According to binary-encounter-Bethe (BEB) theory on G0W0 levels//ωB97X-D3(BJ), gaseous Hf(GeH3)(NMe2)3 (name: tris(dimethylamido)(germyl)hafnium) (remark: not checked against measurements) has an electron-impact ionization rate coefficient (Maxwellian electrons, kT = 2 eV) of 1.6e-15 m³/s, an electron-impact ionization rate coefficient (Maxwellian electrons, kT = 3 eV) of 1.1e-14 m³/s, an electron-impact ionization rate coefficient (Maxwellian electrons, kT = 5 eV) of 6e-14 m³/s and an electron-impact ionization rate coefficient (Maxwellian electrons, kT = 10 eV) of 2.8e-13 m³/s.

According to binary-encounter-Bethe (BEB) theory on G0W0 levels//ωB97X-D3(BJ), gaseous WF5(OiPr) (name: pentafluoro(isopropoxo)tungsten) (remark: not checked against measurements) has an electron-impact ionization rate coefficient (Maxwellian electrons, kT = 2 eV) of 9e-17 m³/s, an electron-impact ionization rate coefficient (Maxwellian electrons, kT = 3 eV) of 1.3e-15 m³/s, an electron-impact ionization rate coefficient (Maxwellian electrons, kT = 5 eV) of 1.3e-14 m³/s and an electron-impact ionization rate coefficient (Maxwellian electrons, kT = 10 eV) of 9.3e-14 m³/s.

According to binary-encounter-Bethe (BEB) theory on Hartree-Fock orbitals with an ωB97M-V threshold, gaseous TeH(OtBu) (name: (tert-butoxo)hydridotellurium) (remark: not checked against measurements) has an electron-impact ionization rate coefficient (Maxwellian electrons, kT = 2 eV) of 6.7e-16 m³/s, an electron-impact ionization rate coefficient (Maxwellian electrons, kT = 3 eV) of 4.3e-15 m³/s, an electron-impact ionization rate coefficient (Maxwellian electrons, kT = 5 eV) of 2.5e-14 m³/s and an electron-impact ionization rate coefficient (Maxwellian electrons, kT = 10 eV) of 1.2e-13 m³/s.

According to binary-encounter-Bethe (BEB) theory on Hartree-Fock orbitals with an ωB97M-V threshold, gaseous V(SH)4 (name: tetrakis(sulfanyl)vanadium) (remark: not checked against measurements; its ionization threshold is unsure) has an electron-impact ionization rate coefficient (Maxwellian electrons, kT = 2 eV) of 5.2e-16 m³/s and an electron-impact ionization rate coefficient (Maxwellian electrons, kT = 3 eV) of 4.4e-15 m³/s.

At the binary-encounter-Bethe (BEB) theory on Hartree-Fock orbitals with an ωB97M-V threshold level, gaseous Ca(O2CH)2 (name: bis(formato)calcium) (remark: not checked against measurements) shows an electron-impact ionization rate coefficient (Maxwellian electrons, kT = 2 eV) of 1.1e-16 m³/s.

According to binary-encounter-Bethe (BEB) theory on G0W0 levels//ωB97X-D3(BJ), gaseous GeMe(NH2)3 (name: triamino(methyl)germane) (remark: not checked against measurements) has an electron-impact ionization rate coefficient (Maxwellian electrons, kT = 2 eV) of 4.4e-16 m³/s, an electron-impact ionization rate coefficient (Maxwellian electrons, kT = 3 eV) of 3.4e-15 m³/s, an electron-impact ionization rate coefficient (Maxwellian electrons, kT = 5 eV) of 2.1e-14 m³/s and an electron-impact ionization rate coefficient (Maxwellian electrons, kT = 10 eV) of 1.1e-13 m³/s.

According to binary-encounter-Bethe (BEB) theory on Hartree-Fock orbitals with an ωB97M-V threshold, gaseous NbF5(SMe2) (name: (dimethyl sulfide)pentafluoroniobium) (remark: not checked against measurements) has an electron-impact ionization rate coefficient (Maxwellian electrons, kT = 2 eV) of 1.3e-16 m³/s, an electron-impact ionization rate coefficient (Maxwellian electrons, kT = 3 eV) of 1.3e-15 m³/s, an electron-impact ionization rate coefficient (Maxwellian electrons, kT = 5 eV) of 1.1e-14 m³/s and an electron-impact ionization rate coefficient (Maxwellian electrons, kT = 10 eV) of 7.5e-14 m³/s.

According to binary-encounter-Bethe (BEB) theory on G0W0 levels//ωB97X-D3(BJ), gaseous BH2(NiPr2) (name: (diisopropylamino)borane) (remark: not checked against measurements) has an electron-impact ionization rate coefficient (Maxwellian electrons, kT = 2 eV) of 3.8e-16 m³/s, an electron-impact ionization rate coefficient (Maxwellian electrons, kT = 3 eV) of 3.6e-15 m³/s, an electron-impact ionization rate coefficient (Maxwellian electrons, kT = 5 eV) of 2.6e-14 m³/s and an electron-impact ionization rate coefficient (Maxwellian electrons, kT = 10 eV) of 1.5e-13 m³/s.

According to binary-encounter-Bethe (BEB) theory on G0W0 levels//ωB97X-D3(BJ), gaseous MgCl(OSiMe3) (name: chloro(trimethylsiloxo)magnesium) (remark: not checked against measurements) has an electron-impact ionization rate coefficient (Maxwellian electrons, kT = 2 eV) of 4.3e-16 m³/s, an electron-impact ionization rate coefficient (Maxwellian electrons, kT = 3 eV) of 4e-15 m³/s, an electron-impact ionization rate coefficient (Maxwellian electrons, kT = 5 eV) of 2.8e-14 m³/s and an electron-impact ionization rate coefficient (Maxwellian electrons, kT = 10 eV) of 1.5e-13 m³/s.

According to binary-encounter-Bethe (BEB) theory on G0W0 levels//ωB97X-D3(BJ), gaseous Sb(CF3)2 (name: bis(trifluoromethyl)antimony) (remark: not checked against measurements) has an electron-impact ionization rate coefficient (Maxwellian electrons, kT = 2 eV) of 1.9e-16 m³/s, an electron-impact ionization rate coefficient (Maxwellian electrons, kT = 3 eV) of 1.6e-15 m³/s, an electron-impact ionization rate coefficient (Maxwellian electrons, kT = 5 eV) of 1.2e-14 m³/s and an electron-impact ionization rate coefficient (Maxwellian electrons, kT = 10 eV) of 7.1e-14 m³/s.

According to binary-encounter-Bethe (BEB) theory on G0W0 levels//ωB97X-D3(BJ), gaseous RuI(CO)2 (name: dicarbonyliodoruthenium) (remark: not checked against measurements) has an electron-impact ionization rate coefficient (Maxwellian electrons, kT = 2 eV) of 8.4e-16 m³/s, an electron-impact ionization rate coefficient (Maxwellian electrons, kT = 3 eV) of 5.6e-15 m³/s, an electron-impact ionization rate coefficient (Maxwellian electrons, kT = 5 eV) of 3e-14 m³/s and an electron-impact ionization rate coefficient (Maxwellian electrons, kT = 10 eV) of 1.3e-13 m³/s.

At the binary-encounter-Bethe (BEB) theory on G0W0 levels//ωB97X-D3(BJ) level, gaseous NbOF3 (name: trifluorooxoniobium) (remark: not checked against measurements) shows an electron-impact ionization rate coefficient (Maxwellian electrons, kT = 2 eV) of 3.5e-17 m³/s, an electron-impact ionization rate coefficient (Maxwellian electrons, kT = 3 eV) of 5.2e-16 m³/s, an electron-impact ionization rate coefficient (Maxwellian electrons, kT = 5 eV) of 5.4e-15 m³/s and an electron-impact ionization rate coefficient (Maxwellian electrons, kT = 10 eV) of 4e-14 m³/s.